Calculated properties

## [Sc(C2H4NO2)(OH)(H2O)4]⁺ dissolved in water, pentagonal bipyramidal, singlet, ligand bound by 1 amine N and 1 carboxyl O; ligand, in any protonation state: glycinate
B3LYP-D4/C-PCM with no outer waters results
highest harmonic wavenumber: 3845 cm-1